CsCu2VTe4 (Pma2) by r²SCAN → formation energy per atom -0.54 eV atom⁻¹
V5O12 (P21/c) by r2SCAN+U → formation energy per atom -2.30 eV atom⁻¹
PtSnSb (P213) by r²SCAN → formation energy per atom -0.41 eV atom⁻¹
NaLi4Mg4Zn5BeAl5Te20 (I-4) by r²SCAN → formation energy per atom -0.78 eV atom⁻¹
KW3Si6N12 (P-62m) by r²SCAN → formation energy per atom -1.04 eV atom⁻¹
Mn4Al5Si3 (Cm) by r²SCAN → formation energy per atom -0.24 eV atom⁻¹
ordered MgTe0.5Se0.5 (P63/mmc) by r2SCAN+rVV10 → formation energy per atom -1.21 eV atom⁻¹
ZrMoO4 (I41/amd) by r2SCAN+U → formation energy per atom -2.90 eV atom⁻¹
MoO3 (I-43m) by r2SCAN+U → formation energy per atom -1.89 eV atom⁻¹; vs observed: MoO3 (Pnma): formation enthalpy -746.1 kJ/mol, or -1.933 eV/atom (298 K)
MgBeTe2 (I-42d) by HSE06+D3 → formation energy per atom -0.67 eV atom⁻¹
Er3O3SeCl (R-3m) by r2SCAN+rVV10 → formation energy per atom -3.53 eV atom⁻¹
CuGe2 (Cmcm) by r²SCAN → formation energy per atom 0.21 eV atom⁻¹
HgIn2Se3S (R-3m), without spin polarization by r2SCAN+rVV10 → formation energy per atom -0.58 eV atom⁻¹
Ba2ScWO6 (Fm-3m) by r²SCAN → formation energy per atom -3.15 eV atom⁻¹
Sr3Ge4 (Cmcm) by r²SCAN → formation energy per atom -0.59 eV atom⁻¹
InN (R3m) by r2SCAN+rVV10 → formation energy per atom -0.14 eV atom⁻¹; vs observed: InN (wurtzite, P63mc): formation enthalpy -19.3 kJ/mol